DFT results

Ru3As7P5 (space group P1), +1% uniaxial strain parallel to [010] | PBE0 | calculated min. direct gap 2.384 eV
stannite Cu2ZnSiTe4 (space group I-42m), ε = +1.5% along [110], all other strain components zero | HSE06 | calculated bandgap energy 0.99 eV; vs observed: unstrained Cu2ZnSiTe4 (tetragonal, I-42m): band gap 1.47 eV
NbW3CN3 (space group P3m1) | PET-OMat-S (machine-learned potential) (remark: without LO-TO splitting) | highest Γ-point phonon frequency 709 1/cm
Sc3Zn2Ga (space group P-3m1), (0001) biaxial strain, ε = +1.6% | LDA | D(E) averaged from about 0.2 eV below to about 0.2 eV above E_F 0.848 states/eV per atom